Computed values

LDA gives rhombohedral NaMoO₂ (space group R3̄m) a N(E) within ~0.2 eV of EF of 0.266 states/eV per atom and an avg. Fermi velocity vF of 6.336 10⁵ m/s.
GGA-PBE predicts that SnSi2Ge3 (space group Imm2) has a lattice constant a of 4.099 Å, a lattice constant b of 12.28 Å, a unit cell dimension c of 5.804 Å, a density of 4.464 g/cc, a mean nearest-neighbor separation of 2.463 Å and a shortest distance between non-H atoms of 2.428 Å.
GGA-PBEsol predicts that rhombohedral Cs₃RbBr₂I₂ (space group R3̄m) has an electron band mass of 0.36 m_e.
SevenNet-l3i5 (machine-learned potential) gives a neutral zinc self-interstitial (Znᵢ) in 4H-ZnS (32-atom supercell, Zn-rich conditions) a formation energy of 2.24 eV.
LDA gives the (010) face of monoclinic Zr₂CoP (space group P2₁/m) (7.3 Å thick film) a work function Φ of 3.82 eV.
HSE06@PBE gives the (110) surface of CsI (space group Fm-3m) (8.3 Å film) a CBM depth below vacuum of 1.55 eV. Experimentally, CsI (Pm-3m) has an electron affinity of 0.1 eV.
GGA-PBE gives a neutral zirconium-site vacancy (V_Zr) in trigonal ZrTi₂N₃ (space group P3̄m1) (supercell of 24 atoms) an average outward displacement of the defect's nearest neighbors of 0.048 Å and a maximum host-atom displacement of 0.095 Å.
LDA gives a tantalum substitutional (Ta_Mo) in Mo (x_Ta = 12.5%) (remark: doubtful: differences from other cells or methods may come from unequal k-meshes, smearings or other settings) a N(E) within ~0.4 eV of EF of 0.549 states/eV per atom.
GGA-PBE predicts that α-SrMnO₃ (space group P6₃/mmc) (remark: not the ground state) has a lattice constant a of 5.505 Å, a unit cell dimension c of 9.187 Å, a density of 5.250 g/cc, a mean nearest-neighbor separation of 2.076 Å and a mean interatomic distance between strontium and its 12 nearest neighbouring atoms of 2.794 Å. Measurements on SrMnO3 (P63/mmc) find a = 5.454, c = 9.092 Å (α, hexagonal four-layer, single crystal, X-ray diffraction).
LDA predicts that the (111) face of delta-TiH₂ (10.2 Å thick film) has a work function Φ of 4.64 eV.
GGA-PBEsol predicts that Mg6S4TeSe (space group P3) has a VRH shear modulus G of 15.75 GPa, a VRH Young's modulus of 42.89 GPa, a highest Γ-point phonon frequency of the simulation cell of 351.8 cm-1 and a ΔE_mix vs. P31m Mg₃S₂Se and P31m Mg₃S₂Te of -1.150 meV/atom.
MACE-MPA-0 (machine-learned potential) gives rhombohedral Li₂TaNbO₆ (space group R3̄) a single-crystal elastic constant C44 of 105.3 GPa, a Poisson's ratio (Hill) of 0.224, a polycrystalline longitudinal elastic wave velocity vl of 6.816 km s⁻¹, a S-wave velocity of the polycrystalline material of 4.063 km s⁻¹ and a θD from the mean sound velocity of 601.6 K.